Computed values

Within B3PW91, YInAl2N4 [#82] is found to have a calculated E_gap of 3.37 eV.